Computed values

- vanadium aluminum carbide (P63/mmc), migration of the Sn interstitial: r²SCAN μ(Sn) at the transition state 0 μB, relaxation volume at the saddle point 24.2 Å3, closest Sn-Al contact in the saddle-point configuration 2.44 angstrom, closest Sn-V contact in the saddle-point configuration 2.56 angstrom
- Ta2AlC (P63/mmc), vacancy-mediated Sn diffusion, on Al's site, paired with a vacancy of Al: r²SCAN μ(Sn) at the transition state 0 μB, relaxation volume at the saddle point 5.2 Å3, closest Sn-Ta contact in the saddle-point configuration 2.82 angstrom, closest Sn-Al contact in the saddle-point configuration 3.04 angstrom